DFT results

Ta8Nb2Au in C2/m; r2SCAN; orbital-resolved DOS at E_F for Ta 5d (eV⁻¹ per Ta atom): 0.77; orbital-resolved DOS at E_F for Nb 4d (eV⁻¹ per Nb atom): 0.68; orbital-resolved DOS at E_F for Au 5d (eV⁻¹ per Au atom): 0.11
Nb4CoRh5 in P-1; r2SCAN; orbital-resolved DOS at E_F for Nb 4d (eV⁻¹ per Nb atom): 0.84; orbital-resolved DOS at E_F for Co 3d (eV⁻¹ per Co atom): 0.63; orbital-resolved DOS at E_F for Rh 4d (eV⁻¹ per Rh atom): 0.47